First-principles data

Calculations on the prereaction complex for the insertion WOCl4(g) + GeH2(g) → WO(GeH2Cl)Cl3(g) (total electron spin 0) with ωB97M-V//ωB97X-D3(BJ) (remark: not checked against measurements) yield an enthalpy relative to the separated reactants at 298 K of -99.7 kJ mol⁻¹. With rev-vdW-DF2//r²SCAN+rVV10, we obtain for the reaction NH3(g) → NH2* + H* (dissociative adsorption) at two top atoms that face each other across a trough (bare Si and bare Si) on otherwise H-covered Si(110) (1.25 nm² cell) (remark: r2SCAN+rVV10 missed its lab check on barriers) an activation barrier from the adsorbed state of 0.17 eV, a saddle-point energy relative to the separated reactants of -1.50 eV and an Ea,rev of 0.94 eV. Calculations on a Ga atom (bonded to 4 O at 1.80 to 1.84 Å) in amorphous In-Ga-Zn oxide (In:Ga:Zn = 1:4:1) (defect-free, quenched sample 4) with DFT-r2SCAN (remark: such values missed their lab check; a learned potential made the glass) yield a gallium-71 quadrupolar coupling C_Q of 12.3 MHz and an asymmetry ηQ of the quadrupole coupling tensor of 0.58. With DFT-r2SCAN, we obtain for Cu substituting for Al at the NiAl(110)/Si-terminated 3C-SiC(111) coincidence interface (optimal segregation site, A = 1.16 nm² per solute, coincidence lattice of 10:14 surface meshes, azimuthal rotation 10.9°, SiC strained by 1.4% and -0.6%) (remark: an idealized interface, with no sites tried inside the SiC) a nearest Si neighbour distance from the Cu solute of 2.46 Å, a nearest Ni neighbour distance from the Cu solute of 2.50 Å, a nearest Al neighbour distance from the Cu solute of 2.60 Å, a nearest C neighbour distance from the Cu solute of 3.13 Å, an atoms-in-molecules (AIM) charge of the Cu solute atom of -0.25 e and a local magnetic moment of the Cu solute from Hirshfeld analysis of 0.00 μ_B. With DFT (LDA), we obtain for W-doped anatase TiO2 (2 W on Ti sites and 1 Ti vacancy per 16 formula units) (lowest-energy configuration in the search, zero-stress geometry, symmetry C2, a ≤ b along the parent anatase axes, single-domain crystal at constant strain, 0 K) (remark: the same calculation in r2SCAN+rVV10 missed its lab check) an average total (electronic + ionic) dielectric constant of 42.7, a static dielectric constant ε0 in the a direction of 52.5, a b-axis static k value of 52.5 and a static relative permittivity along the c axis of 23.3. Calculations on an O atom (bonded to 1 In, 1 Ga and 1 Zn; 3.11 Å from the defect) at an O vacancy (charge 0; the missing O was bonded to 2 In and 1 Ga; nearest metals Zn at 1.5 Å, Ga at 1.8 Å, In at 2.2 Å, In at 2.4 Å and In at 3.7 Å) in amorphous indium gallium zinc oxide with an atomic ratio of In:Ga:Zn = 1:2:1 with DFT-r2SCAN (remark: such values missed their lab check; a learned potential made the glass) yield a C_Q (e²qQ/h) of ¹⁷O of 5.48 MHz and an asymmetry ηQ of the quadrupole coupling tensor of 0.10. Calculations on the point defect Ti_Zr in monoclinic ZrO2 (P21/c) (net magnetization 2 μB (q = +2), 1 μB (q = +1)) with HISS (remark: the same atoms are lower as another defect; from an extrapolated curve; such values missed their lab check) yield a relaxation energy in charge state +2, from the equilibrium geometry of charge state +1 of 1.37 eV and an electron–phonon coupling strength (Huang–Rhys factor) in charge state +2, from the geometry of charge state +1 of 35. With r²SCAN-D4/SMD//B3LYP-D4, we obtain for the aqueous cleavage of the Ge-Ge bond of Ge(OGeH3)3-GeH3 (a cluster model of germanium under its native oxide) by HF (3 further explicit waters, etchant at 1 mol/L, associative path) (remark: this method missed its lab check; ωB97M-V's barriers for Ge and SiGe are far above those from measured etch rates) a Gibbs free energy barrier at 25 °C (largest rise from the reactants or any preceding minimum) of 150.2 kJ mol⁻¹ and a log10 of the Eyring rate constant per bond (s⁻¹) at 25 °C and 1 M etchant of -13.5. Calculations on the point defect As_i in GaAl3P4 (P-43m) (atomically ordered alloy, each species in equilibrium with its pure elemental phase) with rev-vdW-DF2 with HSE06 band edges (remark: a lower state may be missing; not checked against measurements) yield a formation energy for EF in the middle of the band gap of 3.52 eV and a most stable charge state with the Fermi level at midgap of 1 e. Calculations on [Bi(C6H4O2)2]⁻(aq) (distorted seesaw, singlet, ligand bound by 4 phenolic O; ligand, in any protonation state: catecholate) with B3LYP-D4/C-PCM with no outer waters yield a maximum harmonic vibrational wavenumber of 3190 1/cm. Calculations on Be_C–O_C in diamond (C) (charge -1, spin 1/2, about Cs symmetry, nucleus: C with 4 C at 1.53 to 1.55 Å, 2.33 Å from the atom with the most spin) with r²SCAN on HSE06 geometries (remark: in a test radical the isotropic part was over 25% off the all-electron value) yield an isotropic ¹³C hyperfine coupling constant of 39.2 MHz and a ¹³C anisotropic hyperfine parameter b (A∥ = a + 2b) of 3.91 MHz. Calculations on the ligand transfer O* + CH3COCl → O-CO(CH3)* + Cl*, which hands Cl to a top Mg atom (originally bonded to 5 O) on bare MgO(100) (1.41 nm² cell) with transition-state theory on rev-vdW-DF2//r²SCAN+rVV10 (remark: not checked against measurements) yield a log10(rate/s⁻¹) per free site, from the gas at 1 Torr and 150 °C of 3.0, a log10(rate/s⁻¹) per free site, from the gas at 1 Torr and 250 °C of 2.5, a log10(rate/s⁻¹) per free site, from the gas at 1 Torr and 350 °C of 2.2, a log10 of the rate constant (s⁻¹) from the adsorbed state at 150 °C of 10.5, a log10 of the rate constant (s⁻¹) from the adsorbed state at 250 °C of 10.7 and a log10 of the rate constant (s⁻¹) from the adsorbed state at 350 °C of 10.9. With PBEsol ΔSCF on r²SCAN+rVV10 geometries, we obtain for a Si atom (bonded to 3 O and C) of intact adsorbed (3-aminopropyl)triethoxysilane on clean Mo(110) (coverage = 0.65/nm2) (remark: not checked against measurements) a core-level Si 2p3/2 binding-energy shift (relative to Si bonded to 3 O and C in gaseous APTES, after adding the adsorbate-free surface's work function) of 0.47 eV. With RPBE//rev-vdW-DF2, we obtain for the reaction Co(CH2CHCH2)(CO)3* → Co(CO)3* + CH2CHCH2* on Co/Si-terminated CoSi(100) precovered with 2.6 N(CH3)2 per nm² (1.56 nm² cell) (remark: an adsorbed state may be short-lived; the path may rise further; only an estimate, as no saddle converged; further bonds break past the saddle; the reactant is unbound in this method, so this means little) an activation barrier relative to the adsorbed reactant of 0.40 eV. Calculations on an O atom (bonded to 1 In, 1 Ga and 1 Zn at 1.82 to 2.16 Å) in amorphous indium gallium zinc oxide with an atomic ratio of In:Ga:Zn = 5:1:6 (pristine structure from quench run 6) with HSE06 on r²SCAN geometries (remark: such values missed their lab check; a learned potential made the glass) yield a C_Q (e²qQ/h) of ¹⁷O of 3.21 MHz. Calculations on the reaction Ta(NH3)Cp2* → TaCp2* + NH3* on N-terminated ε-TaN(10-11) with rev-vdW-DF2 (remark: this method puts whole depositions too far uphill) yield a surface reaction energy ΔE, each adsorbate in its own cell of -1.23 eV. Calculations on a Zn atom (bonded to 3 O; to 5 O without the defect; 3.62 Å from the defect) at an O vacancy (charge +2; the missing O was bonded to 2 Ga and 1 Zn; nearest metals Zn at 2.3 Å, Ga at 2.9 Å, Ga at 2.9 Å, Zn at 3.0 Å and Zn at 3.2 Å) in amorphous Ga-Zn oxide (Ga:Zn = 1:5) with LAK on r²SCAN geometries (remark: such values missed their lab check; a learned potential made the glass; includes a lasting rearrangement of the glass; the sign means little, as η is near 1) yield an electric quadrupole interaction constant C_Q(⁶⁷Zn) of -47.1 MHz. With r²SCAN+rVV10 on rev-vdW-DF2 geometries, we obtain for an ordered monolayer of the carboxylic acid C11H5F17O2 (R-COOH → RCOO* + ½ H2, R = 1H,1H,2H,2H-perfluorodecyl) on clean Ag(111) (remark: not checked against measurements; a small difference, which magnifies errors) an energy change per molecule added on taking the packing density from 2.32 to 2.78 per nm² (negative if energy is released) of -1.3 eV and an energy change per molecule added on taking the packing density from 2.78 to 3.47 per nm² (negative if energy is released) of -1.6 eV. With DD-r²SCAN, we obtain for Hf_Si–F_i in α-quartz SiO2 (energetically preferred configuration in each charge state) (remark: not checked against measurements) a relaxation volume (charge state -1, electron reservoir at the VBM) of 46.1 Å³, a relaxation volume for q = -1, EF at the CBM of 25.4 Å³, a dE_f/dε_∥ ((001) biaxial strain, tension positive, charge state -1, EF = E_VBM) of -245 meV/%, a strain derivative of the defect formation energy for uniaxial stress along [100] (tensile strain positive), charge state -1, EF at the VBM, minimum over defect orientations of -151 meV/% and a maximum strain derivative of the defect formation energy over orientations, uniaxial tension along [100], charge state -1, Fermi level at the VBM of -63 meV/%. With PBEsol ΔSCF on r²SCAN+rVV10 geometries, we obtain for a C atom (in C3H9Si; bonded to 3 H and Si; one of 3 alike) of the adsorbed product of the step SiMe3(NHSiMe3) → SiMe3* + NHSiMe3* on clean (100)-oriented TiN surface (coverage = 0.86/nm2) (remark: not checked against measurements; the program warned about the relaxation's electronic state; the product may have lower forms; the hole is probably overscreened in this small cell) a core-level C 1s binding-energy shift (relative to C bonded to 3 H and Si in gaseous SiMe3(NHSiMe3), after adding the adsorbate-free surface's work function) of -1.50 eV. With PW6B95-D3(BJ)//ωB97X-D3(BJ), we obtain for the homogeneous gas-phase protolytic reaction between Al(C2H5)3 and PH3 producing Al(C2H5)2(PH2) and C2H6 an enthalpy of reaction at 298 K of -65.7 kJ mol⁻¹. With DFT-PBEsol, we obtain for the point defect Zr_Al in α-Al2O3 (electrically neutral, paramagnetic with 1 unpaired e⁻) a nearest-neighbor Zr–O distance of 1.98 Å, a distance between Zr and its 2nd closest neighboring O atom of 2.06 Å, an interatomic distance r(Zr–O) to the 3rd closest O atom of 2.08 Å, a separation between zirconium and its 4th closest neighboring oxygen atom of 2.18 Å, a separation between zirconium and its 5th closest neighboring oxygen atom of 2.18 Å and a separation between zirconium and its 6th closest neighboring oxygen atom of 2.20 Å. Calculations on the reaction Al(CH3)2Cl2* → Al(CH3)Cl2* + CH3* on Al/Cu-terminated θ-CuAl2(101) with optB88-vdW//rev-vdW-DF2 (remark: the same calculation in rev-vdW-DF2 missed its lab check; DFT didn't follow the whole path) yield an activation barrier relative to the adsorbed reactant of 0.77 eV. Calculations on a Zn atom (with a share of the trapped electrons; neighbours O at 1.89 and 1.99 Å; nearest metal Zn at 2.41 Å; 4.13 Å from the defect) at interstitial H (charge -1; as a hydroxyl; nearest metals Ga at 2.4 Å, Ga at 2.6 Å, Zn at 2.6 Å, Zn at 2.8 Å and Zn at 3.0 Å) in amorphous GaZnO_x (Ga/Zn = 1/2) with DFT-r2SCAN (remark: such values missed their lab check; a learned potential made the glass; metals trap two of the electrons, and in HSE06 such forms are almost never as stable as charge +1) yield an electric quadrupole interaction constant C_Q(⁶⁷Zn) of 47.6 MHz and an asymmetry ηQ of the quadrupole coupling tensor of 0.41.